hexagonal MnMoN2 (P-6m2, No. 187) by HSEsol -> magnetic moment per atom 0.00 μB per atom
calcite-type NiCO3 by LDA+U -> magnetic moment per atom 0.00 μB per atom
tetragonal FeIr2Ni (P4/mmm, No. 123) by DFT (LDA) (remark: not the ground state) -> magnetic moment per atom 0.83 μB per atom
orthorhombic FeCoB2 (Amm2, No. 38) by MS2 -> magnetic moment per atom 0.42 μB per atom
trigonal NaLi2V6O12 (P-3, No. 147) by PBE+U -> magnetic moment per atom 0.43 μB per atom
fcc Ni by RPBE -> magnetic moment per atom 0.61 μB per atom; vs lab value: saturation moment per atom = 0.6 μB (bulk)
B2 AuTi by DFT (PBE) -> magnetic moment per atom 0.48 μB per atom
ferberite (FeWO4) (P2/c), +2.25% shear strain between [100] and [010] by DFT (PBE) -> magnetic moment per atom 0.67 μB per atom